Calculated properties

the reaction Pt(CH3)2(CO)2* + H* → Pt(CH3)(CO)2* + CH4* on Si-terminated PtSi(011) (axes b < a < c)
functional: harmonic transition-state theory on optB88-vdW//rev-vdW-DF2
remark: the same calculation in rev-vdW-DF2 missed its lab check on barriers
lg(k_f/s⁻¹) at 200 °C, site-normalised, unit coverages: 0.7
lg(k_f/s⁻¹) at 300 °C, site-normalised, unit coverages: 2.9
lg(k_f/s⁻¹) at 400 °C, site-normalised, unit coverages: 4.5
log10 of the reverse rate coefficient in s⁻¹ per surface site at 300 °C, for unit coverages of the reacting species: -2.5

Me-amd adsorbed on Ni/Si-terminated NiSi(010) (axes b < a < c), Me-amd: N,N'-dimethylacetamidinate
functional: r2SCAN+rVV10//rev-vdW-DF2
remark: the same calculation in rev-vdW-DF2 missed its lab check
ΔE_f (vs. CH₄(g), NH₃(g), H₂(g)): 2.44 eV